Simulation summary

Q: What does HSE06@PBE give for monoclinic PbSbS2Br (space group C2/m) (-1% uniaxial strain along [100])?
A: The calculated bandgap is 1.8 eV.

Q: What does DFT (PBE) give for tetragonal ZrHfO4 (space group P-4m2)?
A: The calculated bandgap is 4.3 eV.